6R-PbI₂ by r²SCAN+rVV10 shifted to the HSE06 gap => refractive index for 589 nm light polarised normal to the c axis 2.65, refractive index n_c at 589 nm 2.60; vs measured: PbI2 (P-3m1): refractive index = 2.8 (at 589 nm, in the basal plane), refractive index = 2.13 (at 589 nm, along c)
BaCaZr₂O₆ (barium calcium zirconium oxide) in No. 44 by DFT (r2SCAN) => linear pressure coefficient of E_g 18.3 meV/GPa, calculated band gap volume deformation potential -2.91 eV, calculated volume deformation potential of the minimum direct band gap -1.90 eV, bulk modulus (K) 159 GPa
YMg₂Pt₉ intermetallic in No. 166 by DFT (r2SCAN) => ρλ along the worst axis 22.1 ×10⁻¹⁶ Ω m²
RuIr₂Sn₇ intermetallic in No. 42, 119Sn Mössbauer spectrum by DFT (r2SCAN) => mean IS (vs. CaSnO₃ or SnO₂) 1.94 mm/s
Li₂LaNpO₂Se₂ in No. 99 by DFT (r2SCAN) => largest local spin moment inside an integration sphere 3.32 Bohr magnetons
Sc₂VO₅ (scandium vanadium oxide) in No. 33 by r²SCAN+U shifted to the HSE06 gap => calculated absorption edge offset above E_g 0.15 eV, direct absorption onset at α = 10 μm⁻¹ 2.81 eV, absorption coefficient at 589 nm from direct transitions 0.00 per μm, limiting efficiency of a 0.5-micrometre-thick solar cell based on the direct absorption spectrum 10.2 %
Zr2Co2Ge in C2/c by DFT (r2SCAN) => principal EFG component V_zz at the Zr site 4.64 ×10²¹ V/m², asymmetry parameter η of the Zr EFG tensor 0.75, size of the Zr NMR quadrupolar coupling C_Q 19.7 MHz, frequency of the uppermost Zr NQR line 5.44 MHz, principal EFG component V_zz at the Co site -3.10 ×10²¹ V/m², asymmetry parameter η of the Co EFG tensor 0.90
Pt₁₂Sn₃Bi intermetallic in No. 123 by DFT (r2SCAN) => ⟨V_Bader⟩(Pt) 17.4 Å^3, ⟨V_Bader⟩(Sn) 13.6 Å^3, ⟨V_Bader⟩(Bi) 16.7 Å^3
RbCaBr₂Cl in No. 127 by r²SCAN+rVV10 => m_e* (∥ ab) 0.39 m_e, electron effective mass along the c axis 0.40 m_e
Rb2RhCl6 in Fm-3m by r²SCAN+rVV10 => small-sphere absorption in water over the 400–700 nm range 2.0 μm²/μm³, small-sphere absorption in water over the 700–1350 nm range 1.9 μm²/μm³
C14H12N4O3 in P-1 by r²SCAN+rVV10 => electron occupation of the 2p subshell per carbon atom 2.6, centre of gravity of the occupied C 2p states with respect to the top of the valence band -5.14 eV, electron occupation of the 1s subshell per hydrogen atom 0.7, centre of gravity of the occupied H 1s states with respect to the top of the valence band -5.68 eV, electron occupation of the 2p subshell per oxygen atom 4.4, centre of gravity of the occupied O 2p states with respect to the top of the valence band -3.80 eV
FrCuPaSe₃ (francium copper protactinium selenide) in No. 63 by r²SCAN+rVV10 => electron effective mass along [100] 3.2 m_e, electron effective mass along the c axis 12 m_e, electron effective mass along the b axis 31 m_e